First-principles data

t-phase ZrO2 (P42/nmc) with 6.25% Al (cation-site basis) and 1.56% compensating O vacancies (O-site basis) (film constrained in plane to the (111) net of the polar phase, biaxially strained by 0%, own lowest-energy orientation, alloy modeled by one Zr30Al2O63 SQS) was studied in PBEsol (remark: the same calculation in r2SCAN+rVV10 missed its lab check), where its ⟨ε^S⟩, static relative permittivity equals 44.0, its clamped out-of-plane static dielectric constant, with the fourfold axis tilted about 55° from the normal equals 38.0, its smallest principal component of the clamped static dielectric tensor equals 20.4, its intermediate principal value of the clamped static dielectric tensor equals 48.0 and its maximum principal static dielectric constant, strain-clamped equals 63.8.
Within r2SCAN+rVV10 with PBEsol's Born charges and ε∞, the perovskite polymorph of BaTiO3 ((001) film clamped to the lattice of SrMoO3, space group Cm, pseudocubic axes a ≤ b, single domain at 0 K and fixed strain) (remark: this method missed its lab check; the cell is polar, so this may be a frozen ferroelectric's response) is found to have an avg. static dielectric constant κ of 97.7, a static εr perpendicular to the film surface of 28.0, a static εr (E ∥ a) of 133, a static dielectric constant along b of 133 and a static dielectric tensor component εcc of 27.9.
Within LDA, polar orthorhombic (Pca21) ZrO2 with Lu on 6.25% of the cation sites and compensating vacancies on 1.56% of the O sites ((001) film, equibiaxial strain +2%, one SQS realization, cell contents Zr30Lu2O63) (remark: not checked against measurements) is found to have a ⟨ε^S⟩, static relative permittivity of 26.3, a static relative permittivity εr along the film normal at constant strain of 27.3, a mean optical dielectric constant of 5.41, a clamped static relative permittivity along a (long axis) of 22.4, a clamped static relative permittivity along b of 29.2 and a polar-axis (c) static dielectric constant, strain-clamped of 27.3.
Within PBEsol, Al+V co-substituted HfO2 with the tetragonal P42/nmc structure (cation-site fractions: 3.12% Al, 3.12% V) (zero external stress, random alloy modelled by one Hf30AlVO64 SQS) (remark: the same calculation in r2SCAN+rVV10 missed its lab check; the tetragonal cell is distorted, and is tetragonal only on average) is found to have a ⟨ε^S⟩, static relative permittivity of 40.1, a smallest principal component of the clamped static dielectric tensor of 21.0, an intermediate principal value of the clamped static dielectric tensor of 47.5 and a maximum principal static dielectric constant, strain-clamped of 52.0.